Calculations on Ba2AgLiO4 [P4/mmm, No. 123] with r²SCAN+rVV10 yield a ΔHf of -2.0 eV/atom. Calculations on WTiB4 [P6/mmm, No. 191] with DFT-PBE yield a ΔHf of -0.6 eV/atom. With DFT-PBE, we obtain for Hf(TeO3)2 [P21/c] a ΔHf of -1.8 eV/atom. Calculations on FeRbO2 [P6_322, No. 182] with r²SCAN+U yield a ΔHf of -1.7 eV/atom.